DFT results

[DFT-r2SCAN] Mg₆Se₅S (#12), self-trapped electron (remark: no self-trapped carrier was found): polaron binding energy = 0.00 eV
[DFT-HSE06] MgHg2S3 (Imm2), Al on Mg's site: transition level ε(0/1+) measured from the VBM = 1.53 eV, transition level ε(0/1+) measured down from the CBM = 0.01 eV
[DFT-r2SCAN] Mg2TaN3 (C2/m), (111) surface, ending in MgTaN2 over N: E_surf = 1.83 J/m^2
[DFT-HSE06] monoclinic HfO₂ (#14), substitutional F impurity at the O site adjacent to a N interstitial (remark: F_O–N_i(-2) can rearrange into a lower defect; F_O–N_i can rearrange into a lower defect; at or just beyond a band edge in HSE06): transition level ε(4−/2−) measured from the VBM = 5.78 eV, transition level ε(4−/2−) measured down from the CBM = -0.10 eV
[DFT-HSE06] ordered CuIn₀.₅Ga₀.₅TeSe (#5), substitutional N impurity at the Se site: transition level ε(1−/0) measured from the VBM = 0.03 eV, transition level ε(1−/0) measured down from the CBM = 0.94 eV
[r2SCAN with HSE06 band edges] ordered CuGa₀.₅Al₀.₅SeS (#5), S vacancy, optimal growth conditions for forming the defect: formation energy for EF in the middle of the band gap = 1.97 eV
[DFT-HSE06] Ca(H₂PO₂)₂ (#15): theoretical monolayer band gap = 6.72 eV
[DFT-HSE06] SbPS₄ (#2), substitutional F impurity at the S site, atomic position 2i: 0.24, 0.63, 0.66: transition level ε(1−/1+) measured from the VBM = 1.69 eV, transition level ε(1−/1+) measured down from the CBM = 1.06 eV